First-principles data

An I_C center in 3C-SiC (F-43m) was studied in r²SCAN with HSE06 band edges (remark: an unsure finite-size correction; such peaks were too low in GaN), where its emission maximum assuming radiative hole capture by a center of charge +2 equals 1.27 eV.
A Mo_In center in ordered In0.125Al0.875N (Cm) (alloy with an ordered atomic arrangement) was studied in r²SCAN with HSE06 band edges (remark: such peaks were too low in GaN), where its emission maximum assuming radiative electron capture by a center of charge +2 equals 2.04 eV.
A Mg_Ti center in tetragonal perovskite BaTiO3 was studied in r²SCAN with HSE06 band edges + a polaron self-interaction correction (remark: the perfect host is probably unstable at 0 K; a charge may not be stable; such peaks were too low in GaN), where its emission maximum assuming radiative electron capture by a center of charge -1 equals 1.83 eV.
Within r²SCAN with HSE06 band edges, a W_Ge center in zinc blende Ge0.5Si0.5 (remark: such peaks were too low in GaN) is found to have an emission maximum assuming radiative hole capture by a center of charge -1 of 0.71 eV.
Within r²SCAN with HSE06 band edges, a Ca_Ge center in Ge (remark: an unsure finite-size correction; not converged with the cell's size; such peaks were too low in GaN; this method missed its lab check on levels) is found to have an emission maximum assuming radiative electron capture by a center of charge 0 of 0.27 eV.
Within r²SCAN+rVV10 with HSE06 band edges, an Al_i center in 2H-WS2 (P6_3/mmc) (remark: a lower state may be missing; such peaks were too low in GaN) is found to have an emission maximum assuming radiative electron capture by a center of charge +2 of 1.14 eV.
A Ga_Be center in wurtzite BeO was studied in r²SCAN with HSE06 band edges (remark: such peaks were too low in GaN; this method missed its lab check on levels), where its emission maximum assuming radiative hole capture by a center of charge -1 equals 5.13 eV.
Within r²SCAN with HSE06 band edges, an Au_Zr center in ZrO2 (Pca2_1) (remark: such peaks were too low in GaN) is found to have an emission maximum assuming radiative hole capture by a center of charge -2 of 1.99 eV.
Within r²SCAN with HSE06 band edges, a Li_i center in C (Fd-3m) (remark: the carriers may be the host's own; a lower state may be missing; such peaks were too low in GaN) is found to have an emission maximum assuming radiative hole capture by a center of charge 0 of 3.35 eV.
Bi on Ga's site in α-Ga2O3 (R-3c) was studied in r²SCAN with HSE06 band edges (remark: a charge may not be stable; such peaks were too low in GaN), where its emission maximum assuming radiative electron capture by a center of charge +2 equals 1.20 eV.
Within r²SCAN with HSE06 band edges + a polaron self-interaction correction, a C_Ge center in rutile GeO2 (remark: such peaks were too low in GaN) is found to have an emission maximum assuming radiative electron capture by a center of charge +1 of 1.60 eV.
A substitutional vanadium impurity at the Ga site in GaP was studied in r²SCAN with HSE06 band edges (remark: such peaks were too low in GaN; this method missed its lab check on levels), where its emission maximum assuming radiative hole capture by a center of charge -1 equals 1.54 eV.
Interstitial As in monoclinic HfO2 (P21/c) was studied in r²SCAN with HSE06 band edges (remark: a lower state may be missing; such peaks were too low in GaN), where its emission maximum assuming radiative hole capture by a center of charge -3 equals 2.98 eV.
Within r²SCAN with HSE06 band edges, an As_Sc center in ordered Sc0.125Al0.875N (Cm) (alloy with an ordered atomic arrangement) (remark: such peaks were too low in GaN) is found to have an emission maximum assuming radiative hole capture by a center of charge 0 of 2.02 eV.
Within r²SCAN+rVV10 with HSE06 band edges, an Ag_Mo center in 2H-MoS2 (remark: such peaks were too low in GaN) is found to have an emission maximum assuming radiative electron capture by a center of charge 0 of 0.81 eV.
Within r²SCAN with HSE06 band edges, Si on O's site in rutile TiO2 (P42/mnm) (remark: such peaks were too low in GaN) is found to have an emission maximum assuming radiative hole capture by a center of charge +3 of 2.61 eV.